Calculated properties

Formula, Space group, Functional, Formation energy [eV/atom]
ScLaAs, P4/nmm, LAK, -1.07